compound  space group  system  functional  remark  relative energy E_rel (ferromagnetic start = 0) [meV per Ni atom]
BaNi4InO7  F-43m  spins up-up-down-down  LDA  doubtful  30.29
LaNiO6Br  P312  spins up-up-down  HSE06  doubtful: the k-mesh, or the interpolation on it, may be too coarse  -8.132